DFT results

Q: What does r2SCAN give for an O atom (bonded to 2 In and 1 Ga; to 3 In and 1 Ga without the defect; 3.45 Å from the defect) at an O vacancy holding one H (charge +1; as H on metal; the missing O was bonded to 1 In and 2 Zn; nearest metals Zn at 2.0 Å, Zn at 2.2 Å, In at 2.5 Å, Zn at 3.0 Å and In at 3.1 Å) in amorphous 2:1:3 indium-gallium-zinc oxide (remark: not checked against measurements; a learned potential made the glass; without the cell's charged background, about 0.2 eV higher per unit of positive charge; with the core hole its sign may differ)?
A: The initial-state chemical shift of the O 1s binding energy from its mean in the defect-free film is 0.36 eV and the ΔEB(O 1s, initial state) with respect to the same site in the defect-free cell is -0.12 eV.

Q: What does r2SCAN with semicore states give for a Zn atom (bonded to 4 O at 1.91 to 2.07 Å) in amorphous phase of InGaZnO4 (270 K/ps quench) (sample 2, generated by quenching, no defect introduced) (remark: such values missed their lab check; a learned potential made the glass; the sign means little, as η is near 1)?
A: The zinc-67 quadrupolar coupling C_Q is 24.4 MHz.

Q: What does r2SCAN give for W in Im-3m (under a constant hydrostatic tension of 2 GPa, in shear on (112) along [-1-11], other stresses relaxed, stress and strain counted from the hydrostatic state) (remark: not checked against measurements)?
A: The theoretical strength in shear τth (first local maximum of the Cauchy stress) is 18.6 GPa and the engineering shear strain at peak shear stress is 17.5 %.

Task: estimate the r2SCAN+rVV10 result for the reaction PH3(g) → PH2* + H* (dissociative adsorption) at the two atoms of one dimer (bare Ge and bare Ge) on clean silicon(001)-2×1 with its top two layers of germanium (surface supercell of 2.36 nm²).
Answer: difference in zero-point energy between the transition state and the adsorbed state -0.11 eV, zero-point vibrational contribution to the energy of the activated complex, relative to the separated reactants -0.02 eV, change in the pre-reaction adsorption energy on including ZPE 0.08 eV and ZPE correction to the reaction energy, separated reactants → product 0.04 eV

Task: estimate the rev-vdW-DF2 result for CH3CH(CH3)C(CH3)CH3* dissociation to CH3C(CH3)C(CH3)CH3* + H* at the (10-15) surface of ruthenium (remark: not checked against measurements).
Answer: reaction energy at infinite separation of the adsorbed species -0.72 eV

Task: estimate the HSE06 result for an O atom (bonded to 4 Hf at 2.15 to 2.33 Å; 1.8 Å into the amorphous HfO2 from the interface) in a stack of HfO2 on GaAs(110) (remark: one small model of the interface).
Answer: ground-state IAO charge of O -0.79 e

Task: estimate the CCSD(T)//PBE0-D3(BJ) result for the gas-phase reaction Ti(NMe2)3(dmae) → Ti(NMe2)3 + dmae (dmae: 2-dimethylaminoethoxo) (remark: not checked against measurements).
Answer: bond strength as the dissociation enthalpy at T = 298 K 474.5 kJ/mol

Task: estimate the rev-vdW-DF2 result for the band of the symmetric C-H stretch of CH2 bonded to C and N (the lower in wavenumber of 2 such; one mode per cell) at the reacting site after the step O-H* + Hf(NEtMe)4 → O-Hf(NEtMe)3* + HNEtMe on α-cristobalite SiO2(101) with 4.9 single silanols per nm² (1.6 nm² cell) (remark: the product may have lower forms).
Answer: average bond length for the stretching mode 1.114 Å